SrAlInGe2O8 in P3 was studied in PBEsol, where its highest zone-centre vibration of the computed cell equals 1036 cm⁻¹.
Within r2SCAN, monoclinic Ni5Pd3B4 in Cm (remark: doubtful: the cell and its end members may not have kept one structure) is found to have an energy of mixing from Pd2B and Ni2B in the Pnnm structure of 90.92 meV/atom.
The neutral oxygen interstitial in hexagonal TiNbWN3 in P-6 (36-atom simulation cell, with respect to the elemental phases) was studied in PBEsol, where its formation energy equals 4.1 eV.
rhombohedral RhCu5 in R32 was studied in HSE12s, where its density of states within about 0.4 eV of the Fermi level equals 0.293 states/eV per atom.
Within LDA, a neutral H interstitial in TiNb2WAl12 in Cmm2 (48-atom cell, from the pure elements) (remark: doubtful: it includes the strain energy of another functional's geometry) is found to have a formation energy of 0.2 eV.
Tungsten substituting for niobium in triclinic NbSe2Cl2 in P-1 (1 out of 6) was studied in rVV10 (remark: doubtful: the cell isn't fully relaxed), where its calculated widest gap near the Fermi level equals 0.516 eV and its calculated gap between filled and empty levels equals 0.000 eV.
Phosphorus substituting for boron (site 1 of 4) in orthorhombic Fe5NiB6 in Amm2 (1 out of 18) was studied in N12, where its density of states within about 0.4 eV of the Fermi level equals 0.696 states/eV per atom, its spin polarisation near the Fermi level equals -20.20 %, its net spin moment of the cell equals 8.073 μB and its largest spin moment on one atom equals 0.670 μB.
tetragonal Ta2RuPt in I4/mmm was studied in PBEsol, where its bulk modulus equals 272 GPa.
Within PBEsol, the neutral oxygen interstitial in tetragonal Ti8GaC4 in I4/m (cell size N_atoms = 26) is found to have a density of states within about 0.4 eV of the Fermi level of 0.540 states/eV per atom.
Within vdW-DF3-opt2, Zn substituting for Au (4-fold site) in Sr2Au3Al4Sb in P-4m2 (1 in 12) (remark: doubtful: it includes the strain energy of another functional's geometry) is found to have a substitution energy of 0.7 eV.
Within r2SCAN, arsenic substituting for selenium (next to 1 Rh and 2 Sb) in a sheet of RhSbSe4 (1 out of 24) is found to have a lattice constant a of 3.719 Å, a lattice constant b of 6.496 Å, a height between the outermost atoms of 3.101 Å, a mean distance from the doped site to its 3 nearest neighbours of 2.615 Å and a change in area per atom of -0.270 %.
Within HSE06, the (110) cubic NbRhSb surface in F-43m (d_slab = 10.9 Å) is found to have a magnetic moment of 0.1 μB per atom.